formula & symmetry & system & functional & result \\
\hline
graphite (C) & #194 & (0001) biaxial strain, ε$_{∥}$ = +3%, ε$_{⊥}$ = 0 & DFT (LDA) & E$_{strain}$ 56.16 meV atom⁻¹; avg. in-plane stress (+ = tension) 34.18 GPa \\
ordered In$_{0.75}$Ga$_{0.25}$N & #156 & (0001) in-plane biaxial strain of -1% & GFN1-xTB (tight binding) & E$_{strain}$ 1.448 meV atom⁻¹; avg. in-plane stress (+ = tension) -1.460 GPa \\
ordered Sn$_{0.25}$Si$_{0.25}$Ge$_{0.5}$ & #186 & (0001) in-plane biaxial strain of -1.6% & GFN1-xTB (tight binding) & E$_{strain}$ 4.868 meV atom⁻¹; avg. in-plane stress (+ = tension) -1.828 GPa \\
Co2Ni3Si10 & R-3m & +1.6% biaxial strain in the (0001) plane & MACE-MPA-0 (machine-learned potential) & E$_{strain}$ 6.149 meV atom⁻¹; avg. in-plane stress (+ = tension) 4.501 GPa \\
ordered Hf$_{0.25}$Ti$_{0.75}$N & #12 & (100) in-plane biaxial strain of -1% & PET-OMAD-S (machine-learned potential) & E$_{strain}$ 2.575 meV atom⁻¹; avg. in-plane stress (+ = tension) -4.232 GPa \\
Ni$_{5}$S$_{8}$ & #12 & (001) in-plane biaxial strain of -1% & MACE-MPA-0 (machine-learned potential) & E$_{strain}$ 1.278 meV atom⁻¹; avg. in-plane stress (+ = tension) -1.310 GPa \\
Sr$_{2}$AlTaO$_{6}$ & #12 & +3% uniaxial deformation along [010] & PET-OMat-S (machine-learned potential) & E$_{strain}$ 8.473 meV atom⁻¹; uniaxial stress (+ tensile, − compressive) 7.402 GPa \\
Ba$_{2}$TiSnO$_{6}$ & #123 & (001) biaxial strain, ε$_{∥}$ = +3%, ε$_{⊥}$ = 0 & rigid-ion Morse (force field) & E$_{strain}$ 24.19 meV atom⁻¹; avg. in-plane stress (+ = tension) 8.854 GPa \\